{"formula": "a-Ga2O3", "case": "O atom (bonded to 4 Ga at 1.86 to 2.34 Å), defect-free, quenched sample 5", "xc": "r²SCAN with semicore states", "remark": "such values missed their lab check; a learned potential made the glass", "¹⁷O NMR quadrupolar coupling parameter C_Q [MHz]": -2.59}
{"formula": "amorphous In-Zn oxide (In:Zn = 1:1)", "case": "Zn atom (bonded to 4 O; 3.10 Å from the defect) at interstitial H (charge -1; as H on metal; nearest metals In at 1.8 Å, Zn at 2.6 Å, In at 3.1 Å, Zn at 3.1 Å and Zn at 3.1 Å)", "xc": "LAK on r²SCAN geometries", "remark": "such values missed their lab check; a learned potential made the glass; usually not the lowest form at this charge", "C_Q(⁶⁷Zn) [MHz]": -29.3}
{"formula": "amorphous In-Ga-O with In:Ga = 1:1", "case": "hydroxyl's O at interstitial H (charge +1)", "xc": "DFT (r2SCAN)", "remark": "such values missed their lab check; a learned potential made the glass; some sites include a lasting rearrangement of the glass", "mean magnitude of the nuclear quadrupole coupling constant C_Q of ¹⁷O over the 5 sites bonded to 3 In [MHz]": 4.92, "¹⁷O C_Q magnitude (mean of the 9 sites with 1 In and 1 Ga neighbors) [MHz]": 5.88}
{"formula": "InP", "case": "oxygen-phosphorus pair (O_{P}–P_{In}), charge +1, atom: In with 1 O at 2.17 Å and 3 P at 2.55 to 2.58 Å, 2.2 Å from the defect", "xc": "r²SCAN ΔSCF", "remark": "such values missed their lab check, which had only other elements; one k-point can split like atoms by about 0.3 eV", "In 3d core-level binding energy shift from the defect-free crystal [eV]": 0.37, "initial-state contribution to the In 3d core-level shift relative to the perfect crystal [eV]": 0.22, "final-state contribution to the In 3d core-level shift relative to the perfect crystal [eV]": 0.15}
{"formula": "amorphous In-Ga-Zn-O (In:Ga:Zn = 5:1:6)", "case": "Zn atom (neighbours O at 1.94, 1.99 and 2.14 Å; H at 1.58 Å; nearest metal Zn at 2.77 Å; 1.58 Å from the defect) at an O vacancy with one H 3.7 Å away (charge -1; as H on metal; the missing O was bonded to 2 In and 2 Zn; the metals nearest to the vacant site are Zn at 1.8 Å, In at 2.0 Å, Zn at 2.3 Å, In at 2.7 Å and In at 3.4 Å)", "xc": "DFT (r2SCAN)", "remark": "not checked against measurements; a learned potential made the glass; it may ionize in a larger cell; metals trap two of the electrons, and in HSE06 such forms are almost never as stable as charge +1; without the cell's charged background, about 0.2 eV higher per unit of positive charge; with the core hole its sign may differ", "initial-state ΔBE(Zn 1s) vs. the Zn mean in the defect-free film [eV]": 0.45, "initial-state Zn 1s core-level shift (CLS) from the same atom's binding energy in the pristine structure [eV]": 0.30}
{"formula": "the reaction IrCp(CO)2* → Ir(cyclo[CCHCHCHCH])(CO)2* + H* on Ir(111) precovered with 5.6 NH per nm²", "case": "1.61 nm² cell", "xc": "rev-vdW-DF2", "remark": "this method missed its lab check on clean surfaces' barriers; the layer has a lower arrangement that the search missed; counts from the reactant's rearranged layer; the top may be too high, as its layer is in a higher form than the reactant's; the search may have missed a lower arrangement of the layer; it binds differently on the clean surface", "ΔΔE_TS (covered − clean, each vs. gas phase) [eV]": 1.79}
{"formula": "wurtzite AlN", "sg": "P63mc", "case": "Ta on Al's site, net spin 1 μB at charge +1 and 2 μB at charge 0", "xc": "DD-r²SCAN + one-dimensional multiphonon theory with HSE06 coupling", "remark": "the carrier changes its orbital on the way; other routes probably dominate; depends on where the coupling is taken; such values missed their lab check badly, and real capture can be far faster", "direct non-radiative multiphonon capture cross-section for electrons at room temperature, defect initially in charge state +1 [cm²]": 1e-20}
{"formula": "zinc-blende SiGe", "case": "cadmium-on-silicon substitution (Cd_{Si}), an ordered alloy, charge -1, spin 1/2, about Cs symmetry, nucleus: Cd with 4 Ge at 2.51 to 2.63 Å, part of the defect, 2.63 Å from the atom with the most spin", "xc": "DD-PBE0 on HSE06 geometries", "remark": "sensitive to the k-mesh", "integrated spin magnetization in the atom's Voronoi volume [electrons]": 0.091}
{"formula": "diamond-cubic Ge", "sg": "Fd-3m", "case": "Al on Ge's site next to N on Ge's site, net spin 0 μB at charge 0 and 1 μB at charge -1", "xc": "DFT (r2SCAN)", "remark": "one charge is never the lowest (negative U); such values missed their lab check", "Franck–Condon relaxation energy in charge state 0 after a vertical transition from charge state -1 [eV]": 0.42, "Huang–Rhys S of the final charge state 0 after a vertical transition at the geometry of charge state -1": 19, "accepting-mode phonon energy ħΩ for charge state 0, along the 0/-1 configuration coordinate [meV]": 22, "accepting-mode phonon energy ħΩ for charge state -1, along the 0/-1 configuration coordinate [meV]": 11}
{"formula": "monoclinic ZrO2", "case": "manganese-on-zirconium substitution (Mn_{Zr}), net spin 4 μB at charge -1 and 5 μB at charge -2", "xc": "hybrid DFT (HSE06)", "ΔQ (-1/-2) [amu^½ Å]": 2.83, "maximum ionic displacement between the -1 and -2 charge states [Å]": 0.25}
{"formula": "Si", "case": "gallium-cobalt pair (Ga_{Si}–Co_{i}), charge 0, spin 1, about C3v symmetry, nucleus: Si with 3 Si at 2.35 to 2.36 Å, 1 Ga at 2.45 Å and 1 Co at 2.72 Å, 2.72 Å from the atom with the most spin, mean of 3 alike", "xc": "DD-PBE0 on HSE06 geometries", "remark": "the isotropic part lacks core polarization", "isotropic hyperfine constant a(²⁹Si) [MHz]": -17.7, "²⁹Si anisotropic HFCC A_aniso (A∥ = A_iso + 2A_aniso) [MHz]": -1.64}
{"formula": "TS of the protolysis Ta(OH)2Br3(g) + H2O(g) → Ta(OH)3Br2(g) + HBr(g)", "case": "singlet path, step 2 of 2", "xc": "ωB97X-D3(BJ)", "H–Br distance (bond formed in the reaction) [Å]": 1.68, "Mayer bond order (MBO) of the H–Br bond created during the reaction": 0.61}
{"formula": "the reaction CCC* → C2* + C* on Ru(10-15) precovered with 14.8 O per nm²", "case": "1.35 nm² cell", "xc": "rev-vdW-DF2", "remark": "this method missed its lab check on clean surfaces' barriers; the surface itself rearranges; the layer rearranges into a higher form than its reference, and a lower one may exist; the search may have missed a lower arrangement of the layer; only an estimate, as no saddle converged", "forward activation barrier from the adsorbed reactant [eV]": 0.58, "Ea,rev (from separately adsorbed products) [eV]": 1.13, "ΔΔE_TS (covered − clean, each vs. gas phase) [eV]": 3.32}
{"formula": "amorphous In-Zn-O with In:Zn = 1:2", "case": "O atom (bonded to 3 Zn; 2.85 Å from the defect) at an O vacancy holding one H (charge +1; as H on metal; the missing O was bonded to 3 Zn; nearest metals Zn at 1.7 Å, Zn at 1.8 Å, Zn at 2.7 Å, Zn at 2.9 Å and Zn at 3.2 Å)", "xc": "DFT (r2SCAN)", "remark": "such values missed their lab check; a learned potential made the glass", "¹⁷O NMR quadrupolar coupling parameter C_Q [MHz]": 5.32, "η (EFG)": 0.33}
{"formula": "Mo2C", "sg": "Pbcn, no. 60", "case": "vacancy-mediated migration of zirconium, on Mo's site, paired with a vacancy of Mo, axes a < c < b, rich limits set by the pure elements or spontaneous vacancies, ignoring other compounds", "xc": "DFT (r2SCAN)", "remark": "this method missed its lab check; diffusion in real samples may be far faster", "Mo-rich activation energy for diffusion via equilibrium vacancies [eV]": 5.07, "C-rich activation energy for diffusion via equilibrium vacancies [eV]": 4.81}
{"formula": "amorphous In-Ga-Zn oxide (In:Ga:Zn = 1:3:6)", "case": "O atom (of a hydroxyl; neighbours Ga at 1.89 Å (which has 4 O), Zn at 2.10 Å (5 O), Zn at 2.21 Å (4 O); H at 0.977 Å; 0.98 Å from the defect) at interstitial H (charge +1; as a hydroxyl; nearest metals Zn at 2.3 Å, Ga at 2.5 Å, Ga at 2.6 Å, Zn at 2.7 Å and Ga at 3.1 Å), 1 eV broadening, energy scale calibrated to ZnO's measured peak", "xc": "r²SCAN with a full core hole", "remark": "not checked against measurements; a learned potential made the glass", "cross-section at the top of the only O K-edge NEXAFS peak [Mb]": 1.60}
{"formula": "β-Si3N4 (0001) slab with 6.0 surface NH2 and 6.0 surface NH per square nanometer", "case": "etch step (*N)2(*NH)SiF + HF(g) → (*N)2SiF2···*NH2 (HF adding across the Si-N back bond (to *NH), with a neighbouring group of the surface as the proton's relay), 1.50 nm² cell", "xc": "ωB97M-V//r²SCAN+rVV10", "remark": "not checked against measurements", "adsorption energy E_ads prior to reaction, with negative values for exothermic adsorption [eV]": -0.66}
{"formula": "[Ba(C3H2O4)(H2O)6] in water", "case": "dodecahedral, singlet, ligand bound by 2 carboxyl O; ligand, in any protonation state: malonate", "xc": "ωB97M-V/SMD//B3LYP-D4 with 12 explicit outer waters", "net IAO charge on the outer-sphere waters [e]": -0.03}
{"formula": "the aqueous cleavage of the Si-N bond of Si(NH2)3-NH2 (a cluster model of silicon nitride) by HCl", "case": "3 further explicit waters, etchant at 1 mol/L, its parts already together, direct path with no adduct", "xc": "DLPNO-CCSD(T)/CBS//B3LYP-D4 plus ωB97M-V/SMD solvation", "remark": "this method missed its lab check", "G(product complex) − G(separated reactants) at 25 °C [kJ mol⁻¹]": -68.7}
{"formula": "4-atom Zn cluster on the bare TiC(100) surface", "case": "unreacted with the surface", "xc": "r²SCAN+rVV10", "remark": "this method missed its lab check", "E(heaped or upright) − E(flat-lying) [eV]": 0.53}
{"formula": "Cl-doped amorphous Ga-Zn-O (one Cl_O, Ga:Zn = 2:1)", "xc": "hybrid DFT (HSE06)", "remark": "a learned potential made the glass; not checked against measurements; some of its traps are shallow in r2SCAN, and may ionise in a larger cell", "standard deviation among sites of the thermodynamic charge transition level (+1/-1) [eV]": 0.36}
{"formula": "a single O adatom on bare RuO2(110)", "xc": "r²SCAN+rVV10", "remark": "not checked against measurements; the slab's magnetism may be an artefact", "adatom adsorption energy, E_ads = E(slab+atom) − E(slab) − E(atom) [eV]": -3.967}
{"formula": "gaseous C2F5CH=CH2", "case": "name: 3,3,4,4,4-pentafluoro-1-butene", "xc": "CCSD(T)//ωB97X-D3(BJ)", "vertical ionization energy [eV]": 11.50, "AIE [eV]": 11.07}
{"formula": "the reaction Rh(cod)(Cp)* → Rh(Cp)* + cod* on Rh(100)", "case": "cod: 1,5-cyclooctadiene", "xc": "optB88-vdW//rev-vdW-DF2", "remark": "the same calculation in rev-vdW-DF2 missed its lab check; a much lower path may exist; DFT didn't follow the whole path", "forward activation barrier from the adsorbed reactant [eV]": 2.08, "transition-state energy relative to the gas-phase reactant [eV]": 0.12}